SnCd3Se4 [I-42m], lithium substituting for tin (LiSn), sublattice concentration 1/4 by r²SCAN -> substitution energy -2.4 eV
Ti2Nb2CN3 [P4mm], S substituting for N (site 3 of 3), 1 in 12 by GGA-PBEsol -> substitution energy 3.2 eV